ScMn₂Sb₂ (space group P-3m1) was studied in PBE, where its electronic DOS in a window of about ±0.2 eV centered on the Fermi energy equals 0.704 states/eV per atom and its largest atomic spin magnetic moment equals 3.953 μ_B. MnFe₂Pt (space group Pmm2) (+3% strain along [010], no Poisson relaxation) was studied in PBE, where its electronic DOS in a window of about ±0.2 eV centered on the Fermi energy equals 0.787 states/eV per atom, its electron spin polarization in an energy window around EF equals -36.22 %, its largest atomic spin magnetic moment equals 3.474 μ_B, its strain energy equals 7.962 meV per atom and its uniaxial stress σ (positive in tension) equals 6.504 GPa.